Simulation summary

Task: estimate the PBE result for ordered KBeAs0.5P0.5 in #187.
Answer: hole effective mass m_h* harmonically averaged over directions 0.377 m_e